Computed values

Q: What does r²SCAN give for a neutral W-on-Te antisite (site 2 of 2) in NbW3Se6Te2 (P3m1) (36-atom cell, from the pure elements) (remark: doubtful: it includes the strain energy of another functional's geometry)?
A: The E_form is 4.0 eV.

Q: What does HSE give for Se_{P}^{0} in Zn4P6N12Se (I-43m) (pure-element reservoirs, 46-atom supercell)?
A: The E_form is 8.1 eV.